## N_O-H complex near the a-Al2O3/a-In3GaZn2O8 interface, in the amorphous In3GaZn2O8, 6.9 Å away from interface 1
HISS results
remark: one site in one model; a metastable level in HSE06; the glass itself may hold the carrier; includes a wider rearrangement of the stack; an unsure charge correction; its depth differs with its charge; the same calculation in HSE06 missed its lab check
(+5/+4) charge transition level above the VBM of amorphous In3GaZn2O8: 2.92 eV

## clean (10-10) surface of AlN, surface Al atom (bonded to 3 N, and to Cl of the adsorbate; level with the adsorbate-free surface's top heavy atom; one of 2 alike) beside the adsorbed product of the step Si2Cl6 → SiCl3* + SiCl3* (SiCl3 = trichlorosilyl), coverage = 1.08/nm2
r2SCAN on r2SCAN+rVV10 geometries results
remark: the product may have lower forms
net Bader charge of the aluminum atom in the ground state: 2.39 e
Al Bader charge (core-hole state, incl. hole charge): 2.64 e
peak-to-peak variation of the initial-state aluminum 2p3/2 shift among like atoms: 0.28 eV

## zincite (ZnO), vacancy–Ag defect pair (V_Zn–Ag_Zn), charge 0, spin 1/2, about Cs symmetry, nucleus: O with 3 Zn at 2.01 Å, with the most spin
HSE06 results
isotropic ¹⁷O hyperfine constant A_iso: -55.4 MHz
¹⁷O anisotropic hfi parameter (A∥ − a)/2: -128 MHz
C_Q(¹⁷O): -13.5 MHz
EFG asymmetry parameter η: 0.01
spin density integrated over the atom's Voronoi cell: 0.875 electrons
s contribution to the site's PAW-sphere spin magnetisation: 0.013 electrons

## bare (111)-oriented silver surface, Mo atom (in ClMoO2; bonded to 2 O and Cl, and to Ag of the surface) of the adsorbed product of the step MoO2Cl2 → MoO2Cl* + Cl*, coverage = 0.87/nm2
r2SCAN ΔSCF on r2SCAN+rVV10 geometries results
remark: not checked against measurements; the product may have lower forms; less sure for a transition metal in a compound
E_B(Mo 3d5/2) + Φ(adsorbate-free surface) − E_B(Mo 3d5/2, Mo bonded to 2 O and 2 Cl in MoO2Cl2 gas): -5.51 eV
ΔE_B(Mo 3d5/2), initial-state part (vs. Mo bound to 2 O and 2 Cl in gas-phase MoO2Cl2, adsorbate-free surface WF added): -1.58 eV
final-state (screening) part of the Mo 3d5/2 shift (relative to Mo bonded to 2 O and 2 Cl in gaseous MoO2Cl2, after adding the adsorbate-free surface's work function): -3.93 eV